First-principles data

- NiSe (space group P4/nmm), sheet, 2 layers: PBE+D3(BJ) average nearest-neighbor distance ⟨d_NN⟩ 2.352 Å, thickness excluding van der Waals radii 8.196 Å, average interlayer spacing 5.148 Å
- stishovite (O2Si), (001) facet, t_film = 6.7 Å: r2SCAN average nearest-neighbor distance ⟨d_NN⟩ 1.698 Å, slab thickness d between the centres of the outermost atoms 5.572 Å, closest atom–atom distance 1.650 Å
- Mo2O8Zr (space group #164), two-dimensional crystal, 2-layer slab: PBE+D3(BJ) average nearest-neighbor distance ⟨d_NN⟩ 1.782 Å, thickness excluding van der Waals radii 12.93 Å, average interlayer spacing 6.007 Å
- In4AlP5 (space group R3m), (11-20) surface, 4.1 Å film: PBE average nearest-neighbor distance ⟨d_NN⟩ 2.454 Å, slab thickness d between the centres of the outermost atoms 2.648 Å, closest atom–atom distance 2.308 Å
- Ba3Ge2 (space group #96), (100) facet, t_film = 9.4 Å: PBEsol average nearest-neighbor distance ⟨d_NN⟩ 2.990 Å, slab thickness d between the centres of the outermost atoms 10.01 Å, closest atom–atom distance 2.524 Å
- AuBr (space group #138), two-dimensional crystal, 4-layer slab: r2SCAN+D3(BJ) average nearest-neighbor distance ⟨d_NN⟩ 2.477 Å, thickness excluding van der Waals radii 22.96 Å, average interlayer spacing 6.322 Å
- MgTe (space group P6422), (10-10) surface, 14.2 Å film: r2SCAN average nearest-neighbor distance ⟨d_NN⟩ 2.768 Å, slab thickness d between the centres of the outermost atoms 11.83 Å, closest atom–atom distance 2.702 Å
- MoO5W (space group #38), (010) facet, t_film = 3.7 Å: PBEsol average nearest-neighbor distance ⟨d_NN⟩ 1.847 Å, slab thickness d between the centres of the outermost atoms 2.538 Å, closest atom–atom distance 1.787 Å